Calculated properties

| Compound | Symmetry | Case | Functional | Result |
|---|---|---|---|---|
| NbPtSi | Pnma | - | r2SCAN | electronic DOS in a window of about ±0.4 eV centered on the Fermi energy 0.528 states/eV per atom |
| CrNi₃S₄ | P-43m | - | r2SCAN | electronic DOS in a window of about ±0.4 eV centered on the Fermi energy 0.588 states/eV per atom; spin polarisation near the Fermi level -43.00 %; largest on-site spin moment 0.535 μB |
| Mo₂RhNi | Pmmm | Ni_{Mo}[0] center, 32-atom supercell | HSE12 | electronic DOS in a window of about ±0.4 eV centered on the Fermi energy 0.514 states/eV per atom |
| BaAg₃Te₃ | R-3 | V_{Ba}[0] center, 28-atom supercell | HSE06 | electronic DOS in a window of about ±0.4 eV centered on the Fermi energy 0.645 states/eV per atom |